First-principles data

gaseous ZnMe(vinyl), name: methyl(vinyl)zinc; binary-encounter-Bethe (BEB) theory on G0W0 levels//ωB97X-D3(BJ) (remark: not checked against measurements); electron-impact ionization rate coefficient (Maxwellian electrons, kT = 2 eV) 3.3e-16 m³/s; electron-impact ionization rate coefficient (Maxwellian electrons, kT = 3 eV) 2.6e-15 m³/s; electron-impact ionization rate coefficient (Maxwellian electrons, kT = 5 eV) 1.6e-14 m³/s; electron-impact ionization rate coefficient (Maxwellian electrons, kT = 10 eV) 8.1e-14 m³/s